| Compound | Space group | System | Method | Remark | Result |
|---|---|---|---|---|---|
| a-Si3N4 with an areal density of 4.3 per nm² for NH2 and 4.3 per nm² for NH | - | reaction HfI4 → HfI3* + I*, A = 1.16 nm² per cell | HSE06-D3(BJ)//r2SCAN+rVV10 | r2SCAN+rVV10 missed its lab check on barriers; its edge-sharing tetrahedra may be unusually reactive; one patch of a glass that a learned potential made; the saddle may be that of another motion; the slab has a lower form | transition-state energy relative to the separated reactants -0.97 eV |
| β-Ga2O3 | C2/m | W on Ga's site, charge +2, spin 1/2, on the Ga site with 6 O at a mean 2.00 Å, about Cs symmetry, nucleus: O with 2 Ga at 1.89 to 2.04 Å and 1 W at 1.93 Å, 1.93 Å from the atom with the most spin, mean of 2 alike | r2SCAN on HSE06 geometries | the sign means little, as η is near 1 | electric quadrupole interaction constant eQV_zz/h of O-17 2.25 MHz |
| titanium disilicide | Fddd, #70 | Mg in solid solution, Δμ_i ≤ 0 and vacancy E_f ≥ 0 as the only bounds on the rich limits, no limits from other compounds | RPBE on r2SCAN geometries | not checked against measurements; a lower, disordered structure isn't counted; this route is in doubt | activation energy for interstitial diffusion at equilibrium under Ti-rich conditions, referenced to the most stable site 3.42 eV; activation energy for interstitial diffusion at equilibrium under Si-rich conditions, referenced to the most stable site 2.86 eV |
| gaseous Ta(NtBu)⁺ | - | singlet, cation of: (tert-butylimido)tantalum | B2GP-PLYP-D3(BJ)//ωB97X-D3(BJ) | a ground state's spin is unsure | E_el(S = 1) − E_el(S = 0) 0.09 eV |
| amorphous indium gallium oxide with an atomic In:Ga ratio of 1:5 | - | Ga atom (neighbours O at 1.89, 1.91, 1.93, 1.93 and 2.01 Å; nearest metal Ga at 2.87 Å; 3.29 Å from the defect) at an O vacancy holding one H (charge 0; as H on metal; the missing O was bonded to 3 Ga; nearest metals Ga at 1.8 Å, Ga at 1.9 Å, Ga at 2.2 Å, Ga at 3.3 Å and In at 3.9 Å) | HSE06 on r2SCAN geometries | a learned potential made the glass; the structure isn't a minimum in HSE06; this form is never the stable one in HSE06 | s-orbital spin population in the atom's PAW sphere 0.006 electrons; p spin population ρ_p inside the atom's PAW sphere 0.006 electrons; d-orbital spin population in the atom's PAW sphere 0.001 electrons |
| diffusion of Ge through the fcc Cu lattice | - | - | r2SCAN | this method missed its lab check | Q_d, including any defect formation 1.75 eV |
| OH* → H* + O* on Rh(111) | - | - | RPBE//rev-vdW-DF2 | - | energy barrier for the surface reaction from the adsorbed initial state 0.97 eV |
| isolated Zr⁰–Mo⁰ atom pair | - | head-on impact, CM-frame energies, lowest electronic state obtained | scalar-relativistic MP2 | not checked against measurements; far from CCSD(T), as second order isn't enough | r_min at 1 eV 1.588 angstrom; r_min at 3 eV 1.553 angstrom; r_min at 10 eV 1.470 angstrom; r_min at 30 eV 1.329 angstrom |
| Ti(CH3)CpCl2 adsorbed on Al-terminated γ-TiAl(110) | - | - | RPBE//rev-vdW-DF2 | the same calculation in rev-vdW-DF2 missed its lab check | ΔE_f [Ti(s), CH4(g), HCl(g), H2(g) reference] 4.27 eV |
| solid Ru(C5Me5)(C6H9O) (C6H9O has SMILES C=C(C)C=C(C)[O-]) | - | molecular solid, space group P212121, 4 formula units in the primitive cell | rev-vdW-DF2 | - | d_avg(Ru–O) 2.180 angstrom; d_avg(Ru–C) 2.183 angstrom; minimum intermolecular O–H distance 2.38 angstrom; shortest nonbonded H...H distance between molecules 2.18 angstrom; minimum intermolecular C–H distance 2.79 angstrom |
| a-InGaZnO4 (cooling rate 270 K/ps) | - | O atom (bonded to 3 In at 2.11 to 2.15 Å), quenched sample no. 1, free of defects | HSE06 on r2SCAN geometries | such values missed their lab check; a learned potential made the glass; the sign means little, as η is near 1 | ¹⁷O quadrupolar coupling constant C_Q 4.88 MHz |
| gas-phase reaction Zr(tBu)(NMe2)3 → ZrH(NMe2)3 + Me2C=CH2 | - | - | CCSD(T)//PBE0-D3(BJ) | not checked against measurements | heat of reaction at 298 K (ΔH, negative if exothermic) 89.4 kJ mol⁻¹ |